We ran LDA on Zr3Ti4NiSi8 (space group Pm) and found that its electronic density of states near the Fermi level (within about 0.4 eV) is 0.493 states/eV per atom.
We ran PET-OMat-S (machine-learned potential) on the $\mathrm{Ag_{Al}}^{×}$ defect in AlAg$_{5}$ (space group P4/mmm) (supercell size: 24 atoms, chemical potential limit: Ag-rich) and found that its E$_{form}$ is -0.09 eV.
When NiRu$_{4}$ (space group Immm) is calculated with PBEsol, the ΔE$_{f}$ is 0.11 eV/atom.
We ran HSE06 on K$_{4}$Rb$_{8}$AsP$_{3}$ (space group Imm2) and found that its mass per unit volume is 2.664 g/cm3, its avg. NN distance r$_{NN}$ is 3.451 angstrom, its a-axis length is 5.809 angstrom, its b lattice parameter is 21.46 angstrom, its unit-cell parameter c is 10.08 angstrom and its mean As–neighbor distance (11 nearest neighbors) is 3.662 angstrom.